Calculated properties

crystal	space group	system	method	remark	result
Ba₂YOsO₆	Fm3̄m	Hf at the Y position, 1 in 4	revPBE0	not the ground state; doubtful: differences from other cells or methods may come from unequal k-meshes, smearings or other settings	largest atomic spin magnetic moment 1.931 μB
SrGeN₂	P2₁/c	(001) slab, 13.1 Å film	SCAN+rVV10	-	valence band maximum below the vacuum level 3.4 eV
RuN2	Pnnm	(001) surface, 6.7 Å film	PBEsol	-	DOS near E_F (about ±0.2 eV) 0.418 states/eV per atom
anticotunnite Li₂S	-	(010) slab, 9.4 Å film	HSE06	-	conduction band minimum below the vacuum level 1.6 eV
TiWMoAl₉	Fmm2	Si at the Al position (next to 8 Al, 1 Mo, 1 Ti and 2 W), 1 in 27	PBEsol	-	energy of substitution 0.4 eV
ordered Zr₀.₅Ti₂.₅Sn	Pmm2	-	BEEF-vdW	-	ΔH_f -0.2 eV atom⁻¹
RuPdP	F4̄3m	Co at the Pd position, 1 in 8	MS0	-	DOS near E_F (about ±0.4 eV) 0.461 states/eV per atom
WMo₃Se₇Te	P3m1	Bi at the W position, 1 in 4	HSE06+D3(BJ)	-	largest atomic spin magnetic moment 0.243 μB
MgCoAs	Pnma	Zn substituting for Mg, 1 in 8	HSE06	-	DOS near E_F (about ±0.4 eV) 0.196 states/eV per atom; spin polarisation in the vicinity of the Fermi level 43.73 %; total spin moment per cell 10.01 μB; largest atomic spin magnetic moment 1.530 μB
NbNi₂Sn	Fm3̄m	(110) slab, 13.0 Å film	r²SCAN+rVV10	-	specific surface energy 1.7 J/m²
AgCu	P4mm	Li substituting for Ag (site 2 of 5), 1 in 20	SOGGA	-	DOS near E_F (about ±0.4 eV) 0.282 states/eV per atom
LaPtBN	P4/nmm	Zr substituting for La, 1 in 8	MACE-MPA-0 (machine-learned potential)	-	energy of substitution 1.8 eV
CuCdAlS₃	Cm	-	BEEF-vdW	-	electron effective mass m* 0.19 m0
Mg3MoO6	R-3	Ta substituting for Mo (site 1 of 2), 1 in 4	r2SCAN	-	total spin moment per cell 1 μB; largest atomic spin magnetic moment 0.079 μB
WRh₇	Fm3̄m	-	HSE03	-	DOS near E_F (about ±0.4 eV) 0.747 states/eV per atom
RaHN	I4mm	C substituting for N, 1 in 8	HSE06	doubtful	theoretical width of the largest electronic gap close to E_F 0.860 eV
Nb₂Mo₂CN₃	P2/m	P at the N position (site 2 of 3), 1 in 12	r2SCAN	-	DOS near E_F (about ±0.4 eV) 0.295 states/eV per atom
VCrFe	P4/nmm	-	r2SCAN	doubtful	net spin moment 0.5 μ_B/atom
YTiIr₂Al	I4̄m2	(100) slab, 8.0 Å film	HSE06	-	theoretical electronic band gap 0.0 eV
HfAuIn	Cmcm	(001) surface, 6.8 Å film	r2SCAN	-	WF 3.7 eV
FeCoSb₄	P2/m	(110) slab, 11.2 Å film	HSE06	-	DOS near E_F (about ±0.2 eV) 0.102 states/eV per atom; spin polarisation in the vicinity of the Fermi level 41.26 %; largest atomic spin magnetic moment 2.481 μB
SiBiTe₃	R3̄	-	rVV10	-	elastic constant C13 15.81 GPa; elastic constant C33 29.77 GPa; elastic constant C44 12.47 GPa; polycrystalline Poisson's ratio ν (Hill average) 0.279
TiMoS₂Se₂	Pm	I at the S position (site 3 of 4), 12.5% I	r²SCAN+rVV10	-	unit cell dimension a 5.794 angstrom; b-axis lattice constant 3.344 angstrom; unit-cell edge length c 12.70 angstrom; mean distance between the dopant and its 3 nearest neighbours 2.762 angstrom; relative change in volume per atom 2.291 %
ScPt₃Ga₃	R3̄	(0001) slab, 11.7 Å film	r²SCAN+rVV10	-	specific surface energy 1.6 J/m²
Be₃CdZn₃S₇	R3m	neutral antisite Zn on the Be sublattice (site 1 of 3), 42-atom cell, from the pure elements	PBEsol	-	formation enthalpy 0.3 eV
Y6RhZn	C2/m	Al substituting for Zn, 1 in 4	r²SCAN+SOC	doubtful: it includes the strain energy of another functional's geometry	energy of substitution 0.1 eV
Ti₂Ru₃Ga	P3̄m1	neutral missing Ru atom (next to 3 Ga and 5 Ti), 36-atom cell, from the pure elements	r²SCAN+SOC	doubtful: it includes the strain energy of another functional's geometry	formation enthalpy 2.4 eV
NbRuAu	Cmcm	-	HSE06	-	DOS near E_F (about ±0.4 eV) 0.346 states/eV per atom
Sc₂BiTe	R3̄m	(112̄0) slab, 4.2 Å film	PET-MAD-S 1.6 (machine-learned potential)	-	specific surface energy 0.7 J/m²
Cs₂Ga₂As₂O	C2/m	(110) slab, 7.6 Å film	MACE-MPA-0 (machine-learned potential)	-	specific surface energy 0.3 J/m²
CsScCdCl₆	P312	(112̄0) slab, 13.3 Å film	HSE06	-	⟨d_NN⟩ 2.572 angstrom; film thickness (nucleus to nucleus) 13.36 angstrom; smallest interatomic separation 2.306 angstrom
Nb2W2S5Te3	Cm	Cl substituting for S (site 2 of 5), 1 in 10	rVV10	doubtful: the cells may differ in a second way, such as a distortion that only some of them made, so their differences needn't come from the stated change	DOS near E_F (about ±0.4 eV) 0.402 states/eV per atom